Within transition-state theory on r2SCAN+rVV10, the reaction O-H* + MoOCl4 → O-MoCl4(OH)* on α-cristobalite SiO2(101) with 4.9 single silanols per nm² (1.63 nm² cell, gas at 10 Pa) (remark: this method missed its lab check on sticking probabilities; a higher saddle may lie on the way; the product can fall back, so it assumes a further step that takes 1 s; with estimated vibrations) is found to have a log10 of the net rate per site in s⁻¹, ignoring competing reactions (150 °C) of -8.4, a log10 of the net rate per site in s⁻¹, ignoring competing reactions (250 °C) of -9.4, a log10 of the net rate per site in s⁻¹, ignoring competing reactions (350 °C) of -10.1 and a log10 of the net rate per site in s⁻¹, ignoring competing reactions (450 °C) of -10.5.